DFT results

At the r²SCAN+rVV10 level, neutral antisite Sc on the Ti sublattice in ScTiN (Pnma) (24-atom cell) shows a DOS within ~0.4 eV of EF of 0.718 states/eV per atom.
According to GGA-PBEsol, the (0001) surface of Sn (P63/mmc) (7.6 Å film, hydrogen-capped) has a calculated electronic band gap of 0.30 eV. Experiment gives bulk Sn (α, Fd-3m) a band gap of 0.0 eV (0 K).
According to optB86b-vdW, Cu2ZnSiS2Se2 (Fmm2) has a calculated maximum gap around the Fermi energy of 0.817 eV and a calculated ε(lowest unoccupied) − ε(highest occupied) of 0.817 eV.
At the DFT-LDA level, ordered Ga0.4Al0.6N (C2/m) (remark: doubtful: it includes the strain energy of another functional's geometry) shows a formation energy of -1.11 eV/atom.
According to r²SCAN, a (11-20)-oriented surface of ordered In0.6Al0.4Sb (R3m) (6.8 Å film) has an ionization potential (IP) of 4.97 eV.
At the HSE level, the (110) surface of RhCoZnAl (F-43m) (10.3 Å film) shows a vacuum work function of 4.64 eV.
At the HSE12s level, a slab model of the (10-10) surface of Ca2Pd4InSn (about 8 Å thick, with Mg for the outermost Ca) shows a vacuum work function of 3.81 eV.
According to r²SCAN+rVV10, Fe substituting for Ru (site 2 of 2) in 6H-BaRuO3 (P63/mmc) (1 in 6) has a DOS within ~0.4 eV of EF of 0.311 states/eV per atom, a spin polarisation of the electronic states near the Fermi level of -18.72 %, a net spin magnetic moment per cell of 8.006 μ_B and a max. atomic spin moment ms of 3.778 μ_B.
At the SCAN+rVV10 level, PdSnSe4 (C2/m) shows an atomic volume of 23.4 Å^3/atom.
According to r²SCAN+SOC, a (010)-oriented surface of InGa3N2Sb2 (Cm) (9.5 Å film) (remark: doubtful: it includes the strain energy of another functional's geometry) has an E_surf of 0.28 J m⁻².
At the r²SCAN level, Ca2MgHg3O6 (C2/m) shows a hole eff. mass (directional harmonic avg.) of 1.285 mₑ, a shear modulus (VRH average) of 20.61 GPa, a VRH Young's modulus of 57.22 GPa, a maximum phonon frequency at Γ (simulation cell) of 669.1 cm⁻¹, an excess enthalpy over a mechanical mixture of R-3m MgHgO2 and R-3m CaHgO2 of 16.07 meV atom⁻¹ and a Voigt-Reuss-Hill Poisson ratio ν_VRH of 0.388.
At the SCAN+rVV10 level, In substituting for Fe (15-fold site) in Fe5Si3 (P63/mcm) (1 in 20) shows a DOS within ~0.4 eV of EF of 0.586 states/eV per atom, a spin polarisation of the electronic states near the Fermi level of -53.77 % and a max. atomic spin moment ms of 2.308 μ_B.
At the HSE level, a (110)-oriented surface of Co2GaGe (Fm-3m) (4.0 Å film) (remark: doubtful: the cells may be in different spin or electronic states, so their differences needn't come from the stated change) shows a max. atomic spin moment ms of 1.804 μ_B.
According to EAM (force field), Ti3Co2Al (P4/mmm) has an atomic volume of 15.2 Å^3/atom.
At the r²SCAN level, the (11-20) surface of MgCuAs (P3m1) (6.2 Å film) shows a calculated electronic band gap of 0.40 eV.
According to r²SCAN+D3(BJ), PdNb2S4Se2 (C2/m) has a formation energy of -0.97 eV/atom.
At the GGA-PBEsol level, a (101)-oriented surface of Pt5Zn4Ga (P4/mmm) (8.4 Å film) (remark: doubtful: the cells may differ in a second way, such as a distortion that only some of them made, so their differences needn't come from the stated change) shows an E_surf of 1.78 J m⁻².
According to r²SCAN, a (100)-oriented surface of V5Ru2 (C2/m) (4.6 Å film) has a vacuum work function of 4.08 eV.
At the DFT-LDA level, Ti substituting for V in Cd2InVAs4 (I-4) (1 in 4) shows a DOS within ~0.4 eV of EF of 0.363 states/eV per atom.
According to SCAN+rVV10, Sr2MgSb2 (Cmc21) has an effective mass of electrons of 0.30 mₑ.
According to r²SCAN, the neutral Ru self-interstitial in SrCaRu2Ge2 (P4mm) (24-atom cell, from the pure elements) has an E_f of 2.70 eV.
At the GGA-PBEsol level, a (110)-oriented surface of MgRhNiIn (F-43m) (8.8 Å film) shows a DOS within ~0.2 eV of EF of 0.535 states/eV per atom.
At the GGA-PBEsol level, PdPt2Zn2O8 (C2) shows an effective mass of electrons of 1.40 mₑ.
According to HSE, thortveitite-type scandium pyrogermanate has a calculated Eg (direct) of 6.402 eV.